Calculated properties

compound; symmetry; system; functional; result
SnTiSrBaO6; P4mm, No. 99; 1/1 SL; hybrid DFT (HSE06); theoretical band gap 3.38 eV
GaSe; -; sheet; r²SCAN+D3(BJ); ionization potential 6.06 eV